DFT results

Q: What does PET-OMAD-S (machine-learned potential) give for MgHgS2 in Pmc2_1, orthorhombic?
A: The Hill shear modulus is 15.24 GPa, the E_Hill is 41.97 GPa, the Poisson's ratio (Voigt–Reuss–Hill average) is 0.377, the longitudinal acoustic velocity (polycrystalline average) is 3.912 km/s, the polycrystalline shear wave velocity is 1.740 km/s and the Debye temperature (elastic) is 203.1 K.

Q: What does PET-MAD-S 1.6 (machine-learned potential) give for Ru5Ir in P-62m, hexagonal?
A: The Hill shear modulus is 156.5 GPa, the E_Hill is 392.6 GPa, the C11 is 484.2 GPa, the C12 is 154.6 GPa, the C13 is 140.2 GPa and the C33 is 566.4 GPa.

Task: estimate the PET-MAD-S 1.6 (machine-learned potential) result for Ca2LaAlN in P4/mmm, tetragonal.
Answer: Hill shear modulus 39.61 GPa, E_Hill 96.80 GPa, C11 94.58 GPa, C12 29.16 GPa, C13 39.20 GPa and C33 125.5 GPa

Task: estimate the PBEsol result for Cu3Al3SeS5 in P31m.
Answer: Hill shear modulus 24.47 GPa, E_Hill 66.74 GPa, highest Γ-point phonon frequency of the simulation cell 497.7 1/cm, mixing energy relative to CuAlSe2 and CuAlS2 in the P3m1 structure 11.71 meV atom⁻¹, Poisson's ratio (Voigt–Reuss–Hill average) 0.364 and longitudinal acoustic velocity (polycrystalline average) 5.505 km/s